zinc cyanamide [I-42d], (110) face, 15.5 Å film | HSE | specific surface energy: 0.34 J/m^2
intermetallic Ca3Au4Sn [R-3m], substitutional Cu on the Au site (CuAu) (14-fold site), 1 in 16 | PET-OMat-S (machine-learned potential) | substitution energy E_sub: 1.26 eV
ordered MoS0.25Te1.75 [P1] | HSE | theoretical maximum gap around the Fermi energy: 0.962 eV | theoretical energy gap between occupied and unoccupied states: 0.962 eV
TaRu2Ge, (100) film, about 8 Å thick (on the ordered crystal's own axes), with Cu for the outermost Ru | HSE12 | density of states N(E) averaged over approximately EF ± 0.2 eV: 0.297 states/eV per atom
NaLiSeO4 [I-4] | GGA-PBEsol | CBM effective mass: 0.68 m_0
V5Al3 [I4/mmm], (100) surface, 9.1 Å film | r²SCAN | average nearest-neighbor distance: 2.559 angstrom | film thickness t from the outermost nuclear positions: 7.638 angstrom | minimum atomic pair distance r_min: 2.474 angstrom
pyrite-type SiN2, substitutional vanadium on the Si site, 1 in 16 | r²SCAN | total spin moment per cell: 1 μ_B | maximum spin magnetic moment on a single atom: 0.926 μ_B
ordered Ge0.125Si0.875 [P-4m2], neutral native Ge interstitial (Ge_i), 64-atom cell | HSE | theoretical maximum gap around the Fermi energy: 1.021 eV | theoretical energy gap between occupied and unoccupied states: 0.000 eV
iron cobalt nitride Fe6Co2N [I4/mmm] | GGA-PBEsol | lowest optical-branch frequency at the BZ center (negative for an imaginary mode): 86.01 cm^-1
cadmium mercury telluride Cd5HgTe6 [C2] | GGA-PBEsol | cell volume per atom: 34.2 Å^3/atom
magnesium orthogermanate [Fd-3m], substitutional Cd on the Ge site (CdGe), 1 in 8 | r2SCAN+rVV10 | total spin moment per cell: 2 μ_B | maximum spin magnetic moment on a single atom: 0.307 μ_B
platinum palladium nickel silicide PtPdNi2Si4 [Pm] | LDA | density of states N(E) averaged over approximately EF ± 0.4 eV: 0.314 states/eV per atom
beta-diniobium carbide [P-31m], substitutional Sr on the Nb site (SrNb), 1 in 18 | optB88-vdW | density of states N(E) averaged over approximately EF ± 0.4 eV: 0.612 states/eV per atom
SnGe2Te3 [P3m1], freestanding sheet, 2 layers | LDA | energy of cleavage: 1.03 J/m^2
cubic palladium diselenide, substitutional Pb on the Pd site (PbPd), 1 in 8 | PET-OMat-S (machine-learned potential) | substitution energy E_sub: 0.60 eV
titanium aluminum carbide Ti3AlC [R-3m], substitutional Tl on the Al site (TlAl), 1 in 7 | HSE | substitution energy E_sub: 0.65 eV
TiSe2 [P63/mmc] | r2SCAN+D3(BJ) | formation energy from the elements: -1.24 eV/atom
calcium hafnium nitride CaHfN2 [R-3m], substitutional Cd on the Ca site (CdCa), 1 in 16 | LDA (remark: doubtful: it includes the strain energy of another functional's geometry) | substitution energy E_sub: 3.36 eV
barium strontium titanium oxide Ba3Sr3TiO8 [C2/m] | rigid-ion Morse (force field) | shear modulus (VRH average): 36.87 GPa | E_VRH: 93.07 GPa | maximum zone-centre vibrational frequency of the computational cell: 588.3 cm^-1 | νH: 0.262 | isotropic aggregate VP: 4.792 km s⁻¹ | polycrystalline shear wave velocity: 2.721 km s⁻¹
KNaTiF6 [P312], neutral F vacancy, 27-atom cell | PBEsol+U | total spin moment per cell: 1 μ_B | maximum spin magnetic moment on a single atom: 0.935 μ_B
ordered InP0.5As0.5 [I2_12_12_1], substitutional Hg on the In site (HgIn) (site 2 of 3), 1 in 16 | r2SCAN0 (remark: doubtful: the cell isn't fully relaxed) | theoretical maximum gap around the Fermi energy: 0.831 eV | theoretical energy gap between occupied and unoccupied states: 0.000 eV | total spin moment per cell: 0.500 μ_B | maximum spin magnetic moment on a single atom: 0.136 μ_B
rutile germania [P4_2/mnm], substitutional Pb on the Ge site (PbGe), 1 in 8 | PET-OMat-S (machine-learned potential) | substitution energy E_sub: 3.57 eV
intermetallic CoIn2 [Fddd], (100) face, 5.2 Å film | HISS (remark: doubtful: it includes the strain energy of another functional's geometry) | specific surface energy: -0.21 J/m^2
Mg2MnI4Br2 [C2/m] | evGW0@r2SCAN | theoretical band gap Eg: 5.11 eV